Calculated properties

oxygen vacancy (V_O) in the vicinity of the β-Ga₂O₃(2̄01)/amorphous Al₂O₃ interface, 0.7 Å from interface 2 in a-Al₂O₃, coordinated by 2 Al and 2 Ga by HSE06 (remark: one site in one model; shallow levels aren't counted; a lower structure may be missing) => stable charge with the Fermi level at the VBM of β-Ga2O3 2 e, stable charge with the Fermi level at the CBM of β-Ga2O3 0.00 e